{"compound": "vacant O site near the boundary between non-crystalline HfO2 and non-crystalline InGaZn4O7", "system": "site in the amorphous InGaZn4O7 film, 0.9 Å off interface 2, bonds to 1 hafnium, 1 indium and 2 zinc", "method": "HISS", "remark": "one site in one model; the same calculation in HSE06 missed its lab check", "thermodynamic charge-state transition energy (+1/0) measured from the valence band top of amorphous InGaZn4O7 [eV]": 2.20}
{"compound": "O vacancy with added N near the amorphous Al2O3/amorphous InGaZn4O7 interface", "system": "at a depth of 1.0 Å in amorphous InGaZn4O7 from interface 1", "method": "hybrid DFT (HSE06)", "remark": "one site in one model; the glass itself may hold the carrier; includes a wider rearrangement of the stack; this method missed its lab check", "thermodynamic charge-state transition energy (+3/+2) measured from the valence band top of amorphous InGaZn4O7 [eV]": 0.94}